Calculated properties

[RPBE//r2SCAN+rVV10] OH/NH-terminated β-Si3N4(0001) (6.0 OH/nm², 6.0 NH/nm²), etch step (*N)2(*NH)Si(OH) + HF(g) + H2O(g) → (*N)2(*NH)SiF + H2O(g) + H2O(g) (HF replacing OH, with H2O as the proton's relay), supercell cross-section 1.50 nm² (remark: not checked against measurements; the surface is metastable, as it has a lower form): co-adsorption energy of both molecules before reaction (negative if bound) = -0.58 eV, reaction energy (from the separated reactants to the separated products) = -0.41 eV
[HSE06-D3(BJ)//r2SCAN+rVV10] SiO2(0001) (α-quartz, 9.7 geminal SiOH/nm²), etch step (*O)SiF3 + HF(g) + MeOH(g) → *OH + CH3OH(g) + SiF4(g) (HF breaking the last Si-O back bond, with MeOH as the proton's relay; once the site has reacted with 1 HF), supercell cross-section 1.44 nm² (remark: not checked against measurements): co-adsorption energy of both molecules before reaction (negative if bound) = -1.31 eV, reaction energy (from the separated reactants to the separated products) = -0.23 eV, reaction energy (from the separated reactants to the adsorbed products, before desorption) = -0.75 eV, desorption energy of both gaseous products = 0.52 eV